Calculated properties

## lithium niobium oxide LiNb3O8 [P21/c], Nb self-interstitial (Nb_i)
the study of a defect in DD-RSH-CAM (with r2SCAN's lattice and size correction) results
defect's donor level by DD-RSH-CAM, below the conduction-band bottom: 0.97 eV
defect's acceptor level by DD-RSH-CAM, above the valence-band top: 4.91 eV
defect's deepest level by DD-RSH-CAM, from the nearer band edge: 1.95 eV